DFT results

The reaction Sn(CF3COO)3* + CF3COOH(g) → Sn(CF3COO)4* + H* (on O) at a top Sn atom (originally bonded to 5 O) on uncovered (110) surface of SnO2 in the rutile structure (in-plane supercell area: 1.29 nm2) was studied in rev-vdW-DF2//r2SCAN+rVV10 (remark: not checked against measurements; a state may be metastable; crowded by its periodic images; sensitive to the slab's thickness), where its ΔE of ligand uptake equals -0.30 eV.
Ca solute in VN (#187) (element-rich limits at μi = μi(pure element) or where a vacancy formation energy reaches zero, other compounds neglected) was studied in RPBE on r2SCAN geometries (remark: the same calculation in r2SCAN missed its lab check; a structure wasn't relaxed in its final electronic state; this route is in doubt), where its equilibrium activation energy for diffusion by the V vacancy mechanism, relative to its most stable site (V-rich limit) equals 5.70 eV and its activation energy for V-vacancy-mediated diffusion at equilibrium under N-rich conditions, referenced to the most stable site equals 3.75 eV.